Simulation summary

## *CH3CHOH → *CH3CHO + *H over W(110)
rev-vdW-DF2 results
O-H distance in the transition state (breaking bond): 1.27 Å
magnitude of the transition state's imaginary frequency (rigid slab): 1369 cm-1
net Bader charge on the adsorbate in the transition state: -0.75 e
zero-point correction to the forward barrier: -0.20 eV

## surface reaction H2O(ads) + Br(ads) → HBr(ads) + OH(ads) on Mo(110) bearing 6.2 preadsorbed Br per nm², 1.12 nm² cell
rev-vdW-DF2 results
remark: the barrier may be too high, as the path starts above the reactants' lowest state; the saddle is mainly another motion than the bond's breaking
O-H distance in the transition state (breaking bond): 1.06 Å
H-Br distance in the transition state (forming bond): 1.89 Å
magnitude of the transition state's imaginary frequency (rigid slab): 4 cm-1
net Bader charge on the adsorbate in the transition state: -0.63 e
zero-point correction to the forward barrier: -0.03 eV

## H transfer from H2O2* to Me-amd* to form HMe-amd* and OOH* on Cu(111), HMe-amd: N,N'-dimethylacetamidine, Me-amd: N,N'-dimethylacetamidinate
rev-vdW-DF2 results
O-H distance in the transition state (breaking bond): 1.22 Å
N-H distance in the transition state (forming bond): 1.29 Å
magnitude of the transition state's imaginary frequency (rigid slab): 649 cm-1
net Bader charge on the adsorbate in the transition state: -0.57 e
zero-point correction to the forward barrier: -0.07 eV

## HCOOH + O → HCOO + OH reaction with all species adsorbed on Ru(10-15)
rev-vdW-DF2 results
remark: the barrier may be too low, as DFT didn't follow the whole path
O-H distance in the transition state (breaking bond): 1.15 Å
H-O distance in the transition state (forming bond): 1.28 Å
magnitude of the transition state's imaginary frequency (rigid slab): 406 cm-1
net Bader charge on the adsorbate in the transition state: -1.00 e
zero-point correction to the forward barrier: -0.08 eV

## the reaction CHOH* → HCO* + H* on Pt(111)
rev-vdW-DF2 results
O-H distance in the transition state (breaking bond): 1.35 Å
magnitude of the transition state's imaginary frequency (rigid slab): 897 cm-1
net Bader charge on the adsorbate in the transition state: 0.21 e
zero-point correction to the forward barrier: -0.17 eV

## the reaction OH* → H* + O* on Ir(111) precovered with 9.7 O per nm², 1.03 nm² cell
rev-vdW-DF2 results
remark: the barrier may be too high, as the path starts above the reactants' lowest state; the layer rearranges into a higher form than its reference, and a lower one may exist; the search may have missed a lower arrangement of the layer
O-H distance in the transition state (breaking bond): 1.60 Å
magnitude of the transition state's imaginary frequency (rigid slab): 575 cm-1
net Bader charge on the adsorbate in the transition state: -0.54 e
zero-point correction to the forward barrier: -0.13 eV

## CH2OH(ads) → HCHO(ads) + H(ads) on Si-terminated C54-phase TiSi2(111)
rev-vdW-DF2 results
O-H distance in the transition state (breaking bond): 1.26 Å
magnitude of the transition state's imaginary frequency (rigid slab): 1183 cm-1
net Bader charge on the adsorbate in the transition state: -1.13 e
zero-point correction to the forward barrier: -0.17 eV

## MoO(OH)N(ad) → MoO2N(ad) + H(ad) on β-Mo2N(001) (Mo/N-terminated)
rev-vdW-DF2 results
O-H distance in the transition state (breaking bond): 1.32 Å
magnitude of the transition state's imaginary frequency (rigid slab): 1378 cm-1
net Bader charge on the adsorbate in the transition state: -1.16 e
zero-point correction to the forward barrier: -0.11 eV

## the reaction OH* → H* + O* on Al-terminated γ-TiAl(110)
rev-vdW-DF2 results
O-H distance in the transition state (breaking bond): 1.31 Å
magnitude of the transition state's imaginary frequency (rigid slab): 1380 cm-1
net Bader charge on the adsorbate in the transition state: -1.54 e
zero-point correction to the forward barrier: -0.18 eV

## CH3CH2OH + Cl → CH3CH2O + HCl reaction with all species adsorbed on Ni(111)
rev-vdW-DF2 results
O-H distance in the transition state (breaking bond): 2.02 Å
H-Cl distance in the transition state (forming bond): 1.32 Å
magnitude of the transition state's imaginary frequency (rigid slab): 51 cm-1
net Bader charge on the adsorbate in the transition state: -0.54 e
zero-point correction to the forward barrier: -0.12 eV

## CH2OH* dissociation into HCHO* + H* on ScSi(010) (Sc/Si termination, c < a < b setting)
rev-vdW-DF2 results
O-H distance in the transition state (breaking bond): 1.40 Å
magnitude of the transition state's imaginary frequency (rigid slab): 1210 cm-1
net Bader charge on the adsorbate in the transition state: -1.12 e
zero-point correction to the forward barrier: -0.18 eV

## the reaction OH* → H* + O* on Si-terminated TaSi2(10-12)
rev-vdW-DF2 results
O-H distance in the transition state (breaking bond): 1.40 Å
magnitude of the transition state's imaginary frequency (rigid slab): 1384 cm-1
net Bader charge on the adsorbate in the transition state: -1.27 e
zero-point correction to the forward barrier: -0.20 eV

## the reaction OH* → H* + O* on N/Ti-terminated TiN(100)
rev-vdW-DF2 results
O-H distance in the transition state (breaking bond): 1.34 Å
magnitude of the transition state's imaginary frequency (rigid slab): 1243 cm-1
net Bader charge on the adsorbate in the transition state: -0.55 e
zero-point correction to the forward barrier: -0.09 eV

## cleavage of hydrogen from surface-bound W(OH), with WO and H both staying adsorbed, on tetragonal WSi2(112) terminated by silicon
rev-vdW-DF2 results
remark: the barrier may be too low, as DFT didn't follow the whole path
O-H distance in the transition state (breaking bond): 1.39 Å
magnitude of the transition state's imaginary frequency (rigid slab): 1397 cm-1
net Bader charge on the adsorbate in the transition state: 0.03 e
zero-point correction to the forward barrier: -0.12 eV

## the reaction COOH* → CO2* + H* on Al-terminated Al3Ta(110)
rev-vdW-DF2 results
remark: further bonds break past the saddle
O-H distance in the transition state (breaking bond): 1.33 Å
magnitude of the transition state's imaginary frequency (rigid slab): 1418 cm-1
net Bader charge on the adsorbate in the transition state: -2.00 e
zero-point correction to the forward barrier: -0.22 eV

## *CH3CH(CH3)OH → *CH3CH(CH3)O + *H on Al3Ti(110) (Al-terminated)
rev-vdW-DF2 results
O-H distance in the transition state (breaking bond): 1.32 Å
magnitude of the transition state's imaginary frequency (rigid slab): 1302 cm-1
net Bader charge on the adsorbate in the transition state: -0.93 e
zero-point correction to the forward barrier: -0.20 eV

## elementary step CHOH* → HCO* + H* on the Si-terminated (011) surface of PtSi (axes b < a < c)
rev-vdW-DF2 results
O-H distance in the transition state (breaking bond): 1.43 Å
magnitude of the transition state's imaginary frequency (rigid slab): 706 cm-1
net Bader charge on the adsorbate in the transition state: -0.48 e
zero-point correction to the forward barrier: -0.17 eV

## the reaction H2O* → OH* + H* on Rh(111) precovered with 7.9 O per nm², 1.01 nm² cell
rev-vdW-DF2 results
remark: the barrier may be too high, as the path starts above the reactants' lowest state; the layer rearranges into a higher form than its reference, and a lower one may exist; the search may have missed a lower arrangement of the layer
O-H distance in the transition state (breaking bond): 1.61 Å
magnitude of the transition state's imaginary frequency (rigid slab): 823 cm-1
net Bader charge on the adsorbate in the transition state: -0.24 e
zero-point correction to the forward barrier: -0.23 eV

## reaction Hacac* → acac* + H* on Co/Si-terminated CoSi(100), Hacac: acetylacetone (enol), acac: acetylacetonate
rev-vdW-DF2 results
O-H distance in the transition state (breaking bond): 1.39 Å
magnitude of the transition state's imaginary frequency (rigid slab): 963 cm-1
net Bader charge on the adsorbate in the transition state: -0.94 e
zero-point correction to the forward barrier: -0.19 eV

## dissociation of adsorbed Mo(OH) into adsorbed MoO and H on Mo/Si-terminated tetragonal MoSi2(110)
rev-vdW-DF2 results
O-H distance in the transition state (breaking bond): 1.33 Å
magnitude of the transition state's imaginary frequency (rigid slab): 1402 cm-1
net Bader charge on the adsorbate in the transition state: -0.55 e
zero-point correction to the forward barrier: -0.15 eV

## the reaction H2O* + I* → HI* + OH* on Ni/Si-terminated NiSi(111)
rev-vdW-DF2 results
O-H distance in the transition state (breaking bond): 1.38 Å
H-I distance in the transition state (forming bond): 1.81 Å
magnitude of the transition state's imaginary frequency (rigid slab): 409 cm-1
net Bader charge on the adsorbate in the transition state: -0.71 e
zero-point correction to the forward barrier: -0.16 eV

## the reaction Hacac* → acac* + H* on Si-terminated CoSi2(111), Hacac: acetylacetone (enol), acac: acetylacetonate
rev-vdW-DF2 results
O-H distance in the transition state (breaking bond): 1.26 Å
magnitude of the transition state's imaginary frequency (rigid slab): 1133 cm-1
net Bader charge on the adsorbate in the transition state: -0.52 e
zero-point correction to the forward barrier: -0.19 eV

## the reaction COH* → CO* + H* on Al-terminated θ-CuAl2(001)
rev-vdW-DF2 results
O-H distance in the transition state (breaking bond): 1.38 Å
magnitude of the transition state's imaginary frequency (rigid slab): 1222 cm-1
net Bader charge on the adsorbate in the transition state: -2.38 e
zero-point correction to the forward barrier: -0.18 eV

## the reaction COH* → CO* + H* on Si-terminated MnP-type RhSi(011) (axes b < a < c)
rev-vdW-DF2 results
O-H distance in the transition state (breaking bond): 1.27 Å
magnitude of the transition state's imaginary frequency (rigid slab): 1314 cm-1
net Bader charge on the adsorbate in the transition state: -0.63 e
zero-point correction to the forward barrier: -0.19 eV

## surface dissociation step CHOH* + * → HCO* + H* on Al/Ir-terminated IrAl(110)
rev-vdW-DF2 results
O-H distance in the transition state (breaking bond): 1.40 Å
magnitude of the transition state's imaginary frequency (rigid slab): 1014 cm-1
net Bader charge on the adsorbate in the transition state: -0.11 e
zero-point correction to the forward barrier: -0.19 eV